Simulation summary

r²SCAN+rVV10 predicts that the etch step (*Br)(*OH)GaBr2 → the surface without it + GaBr3(g) (GaBr3 leaving; once the site has reacted with 3 HBr) on bare surface of noncrystalline InGaZnO₄ (Ga site with initial bond lengths Ga-O 1.93 Å and Ga-Br 2.28, 2.28, 2.39 Å, breaking the 1.93 Å bond, 1.16 nm² cell) (remark: one patch of a glass that a learned potential made) has a ZPE correction to the reaction energy, separated products of -0.05 eV.
r²SCAN+rVV10 predicts that the etch step (*Si)(*SiH)Si(OH)2 + OH(g) → (*SiH)Si(OH)3 + *Si• (OH• breaking the Si-Si back bond; once the site has reacted with 1 H2O) on Si(110) covered by 1 ML H (one per top Si atom) (simulation cell with a 1.25 nm² cross-section parallel to the surface) has a ZPVE correction to ΔE_rxn (product relative to separated reactants) of 0.12 eV.
r²SCAN+rVV10 predicts that the etch step (*As)2(*AsH)InBr → the surface without it + InBr(g) (InBr leaving; once the site has reacted with 1 HBr) on adsorbate-free InAs(110) (simulation cell with a 1.57 nm² cross-section parallel to the surface) has a ZPE correction to ΔEr to the separated products of -0.04 eV.
r²SCAN+rVV10 predicts that the reaction Nb-O + HCl → Nb-Cl + H-O of one molecule with one Nb-O bond in amorphous Nb₂O₅ network (single typical site: bond length 1.94 Å, Nb under attack with 7 O neighbors, departing O with 2 Nb neighbors and a bond angle of 166°) (remark: a learned potential made the glass; other bonds change too; the molecule falls apart with no barrier; the attacked bond doesn't fully break) has a zero-point vibrational energy correction to the reaction energy (isolated molecule and bare glass as reactants) of 0.16 eV.